At the r²SCAN level, AgPaVS4 (space group No. 74) shows a distance between the nearest silver and sulfur atoms of 2.49 Å, a distance between the nearest vanadium and sulfur atoms of 2.51 Å and a distance between the nearest protactinium and sulfur atoms of 2.62 Å.